DFT results

| Formula | System | Functional | Remark | Result |
|---|---|---|---|---|
| wz-GaN:Mg,Sn with 25% Mg and 25% Sn as percentages of all cation sites | stress-free, one quasi-random Ga24Mg12Sn12N48 cell, lowest unconstrained path found for polarization reversal in 48 formula units | HSE06 on r²SCAN+rVV10 geometries | not checked against measurements | ferroelectric switching barrier 85.1 meV per formula unit |
| h-BN | Mg–Si complex (Mg<sub>B</sub>–Si<sub>B</sub>), at the measured lattice, charge +1, spin 1/2, about C1 symmetry, nucleus: B with 3 N at 1.43 to 1.44 Å, 1.43 Å from the atom with the most spin | HSE06 hybrid DFT | in a test radical the isotropic part was over 25% off the all-electron value | smallest-magnitude ¹¹B A-tensor principal component -10.5 MHz; intermediate-magnitude principal value of the ¹¹B hyperfine tensor -22.9 MHz; ¹¹B principal hyperfine component A<sub>zz</sub> (largest in magnitude) -25.9 MHz; core polarisation term of the ¹¹B isotropic HFCC 0.90 MHz |
| m-HfO<sub>2</sub> | Ba–N complex (Ba<sub>Hf</sub>–N<sub>O</sub>), charge -1, on the O site with 3 Hf at 2.04 to 2.14 Å, atom: Ba with 8 O at 2.38 to 3.33 Å and 1 N at 2.66 Å, part of the defect | r2SCAN meta-GGA | - | ground-state Bader charge of Ba 1.58 e |
| clean GaN(10-10) | etch step *GaCl + Cl2(g) → *GaCl-Cl + Cl (on 1 N), where Cl is shared with Ga (Cl2 splitting its Cl-Cl bond; once the site has reacted with 1 Cl2), 0.99 nm² cell | RPBE//r²SCAN+rVV10 | not checked against measurements; a barrierless path may exist; a higher saddle may lie on the way; a lower path may exist; other bonds change too; the product is barely a minimum; the product isn't quite the equation's; the saddle covers only a later part of the step; the saddle covers only part of the step | reverse activation barrier, E<sub>a</sub>,rev 0.03 eV |